Calculations on LiGe2As3 (space group Cc) with DFT-HSE06 yield a calculated minimum direct band gap of 0.97 eV and a crystallographic density Dx of 4.56 g/cm^3.
Calculations on GaAl2AsS3 (space group Pmm2) with DFT-HSE06 yield a calculated minimum direct band gap of 2.87 eV.